According to scalar-relativistic PBE0, an isolated neutral I–Cs atom pair (lowest electronic state found, head-on collision, by centre-of-mass energy) (remark: not checked against measurements) has a distance of closest approach (at 1 eV) of 2.363 Å, a distance of closest approach (at 3 eV) of 2.258 Å, a distance of closest approach (at 10 eV) of 2.032 Å, a distance of closest approach (at 30 eV) of 1.726 Å, a distance of closest approach (at 100 eV) of 1.352 Å and a distance of closest approach (at 300 eV) of 1.039 Å. According to scalar-relativistic LDA, an isolated pair of neutral C and Ni atoms (lowest electronic state found, head-on collision, by centre-of-mass energy) (remark: not checked against measurements) has a distance of closest approach (at 1000 eV) of 0.3414 Å and a distance of closest approach (at 3000 eV) of 0.2117 Å.